First-principles data

LAK + a wind-force scattering model predicts that the Sb solute–vacancy exchange jump into a neighboring Ru site of ruthenium metal (space group P6_3/mmc, no. 194) (2.7 Å jump with fractional vector 1, 1, 0) (remark: the same calculation in r2SCAN missed its lab check; its sign is often wrong in transition metals) has an electromigration wind-force coefficient K, Z*_wind × ρ, with j parallel to the jump vector (negative = force in the direction of electron flow) of 108 uOhm cm. HSE06-D3//r2SCAN+rVV10 predicts that Si(OEt)4 adsorbed on bare MgO(100) (coverage 0.71 per nm², intact) (remark: not checked against measurements) has an adsorption energy E_ads (negative = exothermic) of -2.61 eV. rev-vdW-DF2//r2SCAN+rVV10 predicts that the reaction O-H* + Mo(NtBu)2(NMe2)2 → O-Mo(NtBu)2(NMe2)* + HNMe2 (Mo(NtBu)2(NMe2)2 = bis(tert-butylimido)bis(dimethylamido)molybdenum) at a full inhibitor layer of butylphosphonic acid (bound by BuPO3H2 + OH* → PC4H10O3* + H2O; 3.4 per nm²), less one molecule per cell, on amorphous SiO2 with 4.1 OH per nm² (1.45 nm² cell) (remark: not checked against measurements; a lower path may exist; one patch of a glass that a learned potential made; the slab has a lower form) has an ETS relative to the separated reactants of 0.14 eV and an activation barrier relative to the adsorbed state of 1.10 eV. rev-vdW-DF2 predicts that free-standing monolayer 1T-PtS2 (remark: such values missed their lab check) has a valence band edge position relative to vacuum of -6.56 eV.